We ran DFT-PBE on Al2AsP (space group P-4m2) (-1.5% uniaxial strain along [110]) and found that its static dielectric constant is 11.

We ran DFT (LDA) on alpha-Ge3N4 (+1% (0001) biaxial strain) and found that its static dielectric constant is 10. In the lab, Ge3N4 (phase not stated) shows a static permittivity of 6.5 (film).

When Al2GaP2N (space group Imm2, No. 44) is calculated with DFT-PBEsol (remark: doubtful), the static dielectric constant is 14.

We ran PBE+D3(BJ) on Sn4Se5S3 (space group Cm, No. 8) (remark: doubtful) and found that its static dielectric constant is 19.

When YAlO3 (space group R-3c) is calculated with DFT-PBEsol, the static dielectric constant is 61. In experiments on YAlO3 (orthorhombic, Pnma), the static permittivity is 16 (at 1 MHz).

We ran DFT-PBE on 2H-AlN and found that its static dielectric constant is 9. In the lab, it shows a static permittivity of 8.5 (wurtzite, approximate).

When Pb2HfTiO6 (space group P4mm) is calculated with DFT-PBE, the static dielectric constant is 107.

When CaBrCl (space group P2/m, No. 10) is calculated with DFT-PBEsol, the static dielectric constant is 7.

When AlScLa2O6 (space group R-3, No. 148) (+1.6% (0001) biaxial strain) is calculated with DFT-PBEsol, the static dielectric constant is 33.

When β-Si3N4 (space group P6_3/m, No. 176) is calculated with DFT-PBEsol, the static dielectric constant is 8. Experimentally, it has a static permittivity of 7.9 (ceramic, hot-pressed, at 10 GHz).

We ran DFT-PBE on zinc-blende GaN (space group F-43m) and found that its static dielectric constant is 11. In experiments on it, the static permittivity is 9.3 (zincblende).

When HgMgS2 (space group P63mc) is calculated with DFT-PBEsol (remark: doubtful), the static dielectric constant is 12.